Ni₂AgSn₆ [C2/m], +1.5% biaxial strain in the (001) plane / TASK / D(E) averaged from about 0.2 eV below to about 0.2 eV above E_F: 0.419 states/eV per atom
Cu3Au-type PtNi₃, +3% uniaxial strain along [110] / optPBE-vdW / D(E) averaged from about 0.2 eV below to about 0.2 eV above E_F: 1.683 states/eV per atom / Fermi velocity averaged over the Fermi surface: 2.399 10⁵ m/s / degree of spin polarisation around E_F: -66.80 % / largest local spin magnetic moment μ_spin: 0.712 μ_B / E(ε) − E(0): 6.871 meV/atom / stress along the uniaxial loading direction (positive for tension): 5.574 GPa
LiYbMn2P2 [P-3m1] / BEEF-vdW (remark: not the ground state; doubtful: differences from other cells or methods may come from unequal k-meshes, smearings or other settings) / D(E) averaged from about 0.2 eV below to about 0.2 eV above E_F: 0.757 states/eV per atom
Fe₂Co₅ [R3̄m] / r²SCAN / D(E) averaged from about 0.2 eV below to about 0.2 eV above E_F: 0.742 states/eV per atom / degree of spin polarisation around E_F: -65.53 % / largest local spin magnetic moment μ_spin: 2.851 μ_B
MgTa₂Pt₄Zn [R3̄m], on the lattice of MgHf2Pt4Zn / MS-PBEl (remark: doubtful: a control may not isolate what it is meant to, or may not be quite as described) / D(E) averaged from about 0.2 eV below to about 0.2 eV above E_F: 0.579 states/eV per atom
Ca₆In₂O [Fm3̄m] / SCAN+rVV10 / D(E) averaged from about 0.2 eV below to about 0.2 eV above E_F: 1.012 states/eV per atom
IrNi₆Au [P4/mmm], on the lattice of IrNi6Cu / HSE12 / D(E) averaged from about 0.2 eV below to about 0.2 eV above E_F: 0.253 states/eV per atom / degree of spin polarisation around E_F: -28.35 % / largest local spin magnetic moment μ_spin: 1.064 μ_B
SrNi₂Ga₂ [I4/mmm], on the lattice of SrNi2Si2 / GGA-PBEsol / D(E) averaged from about 0.2 eV below to about 0.2 eV above E_F: 0.711 states/eV per atom
La2MnRu3As4 [P-4m2] / SOGGA / D(E) averaged from about 0.2 eV below to about 0.2 eV above E_F: 0.742 states/eV per atom / degree of spin polarisation around E_F: -8.75 % / largest local spin magnetic moment μ_spin: 3.164 μ_B
Ti₃Cu [Pm3̄m], on the lattice of Zr3Cu / GGA-PBEsol / D(E) averaged from about 0.2 eV below to about 0.2 eV above E_F: 2.052 states/eV per atom / Fermi velocity averaged over the Fermi surface: 1.413 10⁵ m/s / degree of spin polarisation around E_F: -4.63 % / largest local spin magnetic moment μ_spin: 0.061 μ_B
germanium antimonide [R3m] / r²SCAN / D(E) averaged from about 0.2 eV below to about 0.2 eV above E_F: 0.069 states/eV per atom
RhSn2 [I4/mcm], +2% biaxial strain in the (001) plane / MGGAC / D(E) averaged from about 0.2 eV below to about 0.2 eV above E_F: 0.346 states/eV per atom